Simulation summary

Compound & Space group & Method & Remark & Speed of sound (shear waves, polycrystal) [km s⁻¹] & Θ_D (elastic) [K] \\
\hline
Hf4NbMoC5N & P1 & PET-MAD-S 1.6 (machine-learned potential) & - & 3.433 & 500.5 \\
Ti4Ru2Fe4Ir2Zn3Ga & Fmm2 & MACE-MPA-0 (machine-learned potential) & - & 2.844 & 396.5 \\
Ir2SbAsTe2 & P21 & MACE-MPA-0 (machine-learned potential) & - & 2.663 & 316.4 \\
PbGe3O8 & P2 & MACE-MPA-0 (machine-learned potential) & - & 3.416 & 516.1 \\
Ti8Al5Ga & Immm & SevenNet-0 (machine-learned potential) & - & 2.962 & 388.7 \\
CrCo4Rh4 & Cm & MACE-MPA-0 (machine-learned potential) & - & 3.379 & 480.2 \\
Co3PtNi2 & P3m1 & PBEsol & - & 3.175 & 467.3 \\
Fe3Co5 & I4/mmm & MEAM (force field) & doubtful: it relaxed to a cell whose proportions differ from the given one's by over 8% & 3.128 & 463.0 \\
Ti2NiPd5 & I4/mmm & EAM (force field) & - & 2.013 & 272.4 \\
CsRbCd2SbAs & Imm2 & MACE-MPA-0 (machine-learned potential) & - & 1.383 & 139.6 \\
MgLuScB6 & P-6m2 & HSE06 & - & 5.714 & 857.0 \\
Nb4Rh4As3P & Pm & PET-MAD-S 1.6 (machine-learned potential) & - & 2.624 & 355.4 \\
Mo6MnFeAl4C4 & Cm & PET-OMat-S (machine-learned potential) & - & 3.604 & 512.2 \\
Cs4TeSe5 & Cm & PET-OMAD-S+D3(BJ) (machine-learned potential) & - & 1.512 & 155.6 \\
Nb12Se3S & Fm-3 & SevenNet-l3i5 (machine-learned potential) & - & 2.595 & 339.2 \\
KNa2CrO4 & I-42m & PBEsol & - & 2.541 & 345.1 \\
Ga3AlSeTe5 & Cm & PBEsol & - & 1.800 & 191.2 \\
Sr2Mg2AgAu3Zn2 & C2 & PET-MAD-S 1.6 (machine-learned potential) & - & 1.493 & 177.8 \\
La4Cu4As3P & Imm2 & PET-OMat-S (machine-learned potential) & - & 2.891 & 344.3 \\
Cu6V2S4Te3Se & Cm & PET-MAD-S 1.6 (machine-learned potential) & - & 2.130 & 251.6 \\
Sc4NiPt3Pd4Zn2Cd2 & Fmm2 & MACE-MPA-0 (machine-learned potential) & - & 2.148 & 281.3 \\
Cd2SiGePAs3 & P1 & r²SCAN & - & 2.616 & 301.4 \\
Ag5CuAu & P2/m & PET-OMat-S (machine-learned potential) & - & 1.447 & 189.4 \\
YSc5Ga2O2 & Amm2 & r²SCAN & - & 3.842 & 488.6 \\